Computed values

According to r²SCAN+SOC, MoPt2-type VPt2 ((010) plane strained biaxially by -1.5%) has an electronic DOS in a window of about ±0.2 eV centered on the Fermi energy of 0.644 states/eV per atom, an average Fermi velocity of 4.855 10⁵ m/s, a strain energy per atom of 7.021 meV per atom and an average in-plane normal stress (+ tensile, − compressive) of -5.288 GPa.

At the HSEsol level, orthorhombic Li3Cu2 (#69) shows an electronic DOS in a window of about ±0.4 eV centered on the Fermi energy of 0.291 states/eV per atom.

At the DFT-PBEsol level, monoclinic WVN (#10) shows a cell volume per atom of 11.0 Å3/atom.

According to r²SCAN+rVV10, monoclinic Ni2InF8 (#12) (remark: not the ground state) has an average distance from the Ni site to its 4 nearest neighbors of 1.903 Å.